DFT results

r2SCAN+SOC gives orthorhombic PtAg₃HgCu₃ (space group Pmmm) a DOS near EF (about ±0.4 eV) of 0.265 states/eV per atom.

DFT-PBEsol predicts that Va_Pt (q = 0) (site 2 of 4) in tetragonal La₂MnPt₉ (space group P4/mmm) (simulation box of 24 atoms) has a DOS near EF (about ±0.4 eV) of 0.672 states/eV per atom, an electron spin polarization in an energy window around EF of 11.16 %, a net μ_spin per cell of 8.595 Bohr magnetons and a largest atomic spin magnetic moment of 3.821 Bohr magnetons.

HISS predicts that Zn_Ga in monoclinic La₆AuGa (space group C2/m) (substituted fraction x = 1/4) (remark: doubtful: the cells may differ in a second way, such as a distortion that only some of them made, so their differences needn't come from the stated change) has a DOS near EF (about ±0.4 eV) of 1.020 states/eV per atom.

DFT-HSE06 gives Oᵢ (q = 0) in orthorhombic TaCo₂B₄ (space group Immm) (simulation box of 35 atoms) a DOS near EF (about ±0.4 eV) of 0.231 states/eV per atom.